First-principles data

orthorhombic Ni$_4$(Se$_2$O$_7$)(SeO$_4$)$_3$ (space group Amm2), (010) face
functional: HSE06, as a correction to r²SCAN+U+rVV10
HSE06 ionization potential: 9.74 eV
electron affinity χ calculated with HSE06: 5.53 eV